Calculated properties

With BLYP, we obtain for tetragonal ordered Sc0.75Al0.25N [No. 123] (under uniaxial strain of +2.4% in the [110] direction) a frequency of the lowest Γ-point optical mode (negative values denote imaginary frequencies) of -228.7 1/cm.
With GGA-PBE, we obtain for orthorhombic SnPb3S2Se2 [No. 47] a frequency of the lowest Γ-point optical mode (negative values denote imaginary frequencies) of -82.36 1/cm.
With PBE+D3, we obtain for rhombohedral Al2NP [No. 160] (under uniaxial strain of +1% in the [11-20] direction) a frequency of the lowest Γ-point optical mode (negative values denote imaginary frequencies) of 153.7 1/cm.
With RPBE, we obtain for a sheet of CdF2 (uniaxially strained by +0.8% along a shortest lattice vector) a frequency of the lowest Γ-point optical mode (negative values denote imaginary frequencies) of 238.8 1/cm.
With AM05, we obtain for CuPt-ordered GaP0.5As0.5 [No. 160] a frequency of the lowest Γ-point optical mode (negative values denote imaginary frequencies) of 71.40 1/cm.
With PET-OMat-S (machine-learned potential), we obtain for orthorhombic Ta3Zr3Sb4 [No. 38] a frequency of the lowest Γ-point optical mode (negative values denote imaginary frequencies) of 63.86 1/cm.
Calculations on Rb4CrS4 [P-43m] with PET-OMat-S (machine-learned potential) yield a frequency of the lowest Γ-point optical mode (negative values denote imaginary frequencies) of 27.72 1/cm.
With GGA-PBE, we obtain for Ge3Si [P63mc] a frequency of the lowest Γ-point optical mode (negative values denote imaginary frequencies) of 44.25 1/cm.
With GGA-PBEsol, we obtain for hexagonal Co2OS [No. 187] a frequency of the lowest Γ-point optical mode (negative values denote imaginary frequencies) of 153.7 1/cm.
Calculations on tetragonal AlGa4NAs4 [No. 119] with GFN1-xTB (tight binding) yield a frequency of the lowest Γ-point optical mode (negative values denote imaginary frequencies) of 47.88 1/cm.
Calculations on Ca3SiSe [Imma] (-1% biaxial strain in the (001) plane) with MACE-MPA-0+D3(BJ) (machine-learned potential) yield a frequency of the lowest Γ-point optical mode (negative values denote imaginary frequencies) of -55.19 1/cm.
Calculations on HfTiO4 [I41/amd] with GGA-PBE yield a frequency of the lowest Γ-point optical mode (negative values denote imaginary frequencies) of 93.75 1/cm, an average electronic part of the relative permittivity of 4.960, a direction-averaged n(0) of 2.227 and a ne − no of 0.193. Experimentally, HfTiO4 (orthorhombic, Pbcn) has a refractive index of 2.08 (film, at 550 nm, as deposited, XPS Hf:Ti 0.48:0.52).